Ba2OsH6 in Fm-3m, #225, (111) surface plane, 4.6 Å film by HSE -> vertical distance between the film's topmost and bottommost nuclei 2.207 Å, shortest nearest-neighbor distance 1.744 Å
LuH2O2Cl in P21/m, #11, (010) surface plane, 5.2 Å film by HSE -> vertical distance between the film's topmost and bottommost nuclei 6.295 Å, shortest nearest-neighbor distance 0.957 Å
Rb2CdZn2O4 in C2/m, #12, (110) surface plane, 9.8 Å film by HSE -> vertical distance between the film's topmost and bottommost nuclei 9.454 Å, shortest nearest-neighbor distance 1.843 Å
CaZnSbH in R-3m, #166, (11-20) surface plane, 10.8 Å film by HSE -> vertical distance between the film's topmost and bottommost nuclei 9.271 Å, shortest nearest-neighbor distance 1.672 Å
NaBH3 in P-1, (010) surface, 12.7 Å film by r²SCAN -> vertical distance between the film's topmost and bottommost nuclei 10.83 Å, shortest nearest-neighbor distance 1.234 Å
Cs2SiH6 in P-3m1, #164, (11-20) surface plane, 8.6 Å film by HSE -> vertical distance between the film's topmost and bottommost nuclei 7.934 Å, shortest nearest-neighbor distance 1.555 Å
TaMoN in Cm, #8, (010) surface plane, 5.9 Å film by r²SCAN (remark: doubtful: the cells may differ in a second way, such as a distortion that only some of them made, so their differences needn't come from the stated change) -> vertical distance between the film's topmost and bottommost nuclei 4.897 Å, shortest nearest-neighbor distance 1.894 Å
CsAlH2 in Cmcm, (100) surface, 5.9 Å film by HSE -> vertical distance between the film's topmost and bottommost nuclei 4.188 Å, shortest nearest-neighbor distance 1.651 Å
RbLi2BiCl6 in R-3, (11-20) surface, 13.1 Å film by GGA-PBEsol (remark: doubtful: the cells may differ in a second way, such as a distortion that only some of them made, so their differences needn't come from the stated change) -> vertical distance between the film's topmost and bottommost nuclei 11.13 Å
LaAuAsH in P3m1, #156, (11-20) surface plane, 13.0 Å film by GGA-PBEsol -> vertical distance between the film's topmost and bottommost nuclei 12.81 Å, shortest nearest-neighbor distance 1.718 Å
SrH2PbO2Br2 in Cm, #8, (010) surface plane, 6.0 Å film by r²SCAN -> vertical distance between the film's topmost and bottommost nuclei 5.742 Å, shortest nearest-neighbor distance 0.961 Å
CsHO in Pnma, #62, (100) surface plane, 4.4 Å film by HSE -> vertical distance between the film's topmost and bottommost nuclei 4.148 Å, shortest nearest-neighbor distance 0.958 Å
Rb2HOBr in P21/m, #11, (010) surface plane, 8.8 Å film by HSE -> vertical distance between the film's topmost and bottommost nuclei 7.942 Å, shortest nearest-neighbor distance 0.957 Å
Mn2Au3Al in P4mm, #99, (110) surface plane, 9.5 Å film by r²SCAN (remark: doubtful: the cells may differ in a second way, such as a distortion that only some of them made, so their differences needn't come from the stated change) -> vertical distance between the film's topmost and bottommost nuclei 7.659 Å, shortest nearest-neighbor distance 2.617 Å
AgCu2Al in P4mm, (110) surface, 4.3 Å film by r²SCAN (remark: doubtful: the cells may differ in a second way, such as a distortion that only some of them made, so their differences needn't come from the stated change) -> vertical distance between the film's topmost and bottommost nuclei 2.341 Å
SrBeSbH in P3m1, (11-20) surface, 12.6 Å film by HSE -> vertical distance between the film's topmost and bottommost nuclei 12.48 Å, shortest nearest-neighbor distance 1.411 Å
BaBePH in P3m1, #156, (11-20) surface plane, 6.0 Å film by HSE -> vertical distance between the film's topmost and bottommost nuclei 5.784 Å, shortest nearest-neighbor distance 1.421 Å
tetragonal KBH4, (001) surface plane, 16.3 Å film by HSE -> vertical distance between the film's topmost and bottommost nuclei 14.63 Å, shortest nearest-neighbor distance 1.224 Å
CsH2I in Pmmn, #59, (100) surface plane, 10.8 Å film by r²SCAN (remark: doubtful: two programs disagree under PBEsol) -> vertical distance between the film's topmost and bottommost nuclei 11.54 Å
TlHBr2 in I4/mcm, #140, (100) surface plane, 11.0 Å film by HSE -> vertical distance between the film's topmost and bottommost nuclei 10.10 Å, shortest nearest-neighbor distance 1.499 Å
Rb2MgHF3 in Immm, #71, (100) surface plane, 4.0 Å film by HSE -> vertical distance between the film's topmost and bottommost nuclei 3.373 Å, shortest nearest-neighbor distance 1.926 Å
KInSbH in R3m, (11-20) surface, 9.1 Å film by HSE -> vertical distance between the film's topmost and bottommost nuclei 7.707 Å, shortest nearest-neighbor distance 1.818 Å
BaHAt in P4/nmm, #129, (100) surface plane, 7.1 Å film by HSE -> vertical distance between the film's topmost and bottommost nuclei 5.310 Å, shortest nearest-neighbor distance 2.494 Å
Rb2LiRhH6 in P-3m1, #164, (11-20) surface plane, 5.9 Å film by HSE -> vertical distance between the film's topmost and bottommost nuclei 4.611 Å, shortest nearest-neighbor distance 1.629 Å
SrBe2PAs in I4mm, #107, (100) surface plane, 7.4 Å film by r²SCAN (remark: doubtful: the cells may differ in a second way, such as a distortion that only some of them made, so their differences needn't come from the stated change) -> vertical distance between the film's topmost and bottommost nuclei 8.209 Å
RbKMgH4 in I4mm, #107, (100) surface plane, 4.1 Å film by HSE -> vertical distance between the film's topmost and bottommost nuclei 3.155 Å, shortest nearest-neighbor distance 1.944 Å
RbKCaH4 in I4mm, #107, (100) surface plane, 6.6 Å film by HSE -> vertical distance between the film's topmost and bottommost nuclei 4.600 Å, shortest nearest-neighbor distance 2.185 Å
Ba2SH2 in P-3m1, (11-20) surface, 8.9 Å film by HSE -> vertical distance between the film's topmost and bottommost nuclei 6.558 Å, shortest nearest-neighbor distance 2.555 Å
TlZnCl3 in C2/m, (001) surface, 14.6 Å film by HSE (remark: doubtful: the cell may not be fully relaxed) -> vertical distance between the film's topmost and bottommost nuclei 12.52 Å
PtNi2Si3 in R3m, (11-20) surface, 7.4 Å film by r²SCAN (remark: doubtful: the cells may differ in a second way, such as a distortion that only some of them made, so their differences needn't come from the stated change) -> vertical distance between the film's topmost and bottommost nuclei 6.549 Å
AgSb3 in R-3m, (11-20) surface, 12.6 Å film by r²SCAN -> vertical distance between the film's topmost and bottommost nuclei 10.68 Å
EuHBr in P4/nmm, #129, (100) surface plane, 8.1 Å film by GGA-PBEsol -> vertical distance between the film's topmost and bottommost nuclei 6.422 Å, shortest nearest-neighbor distance 2.328 Å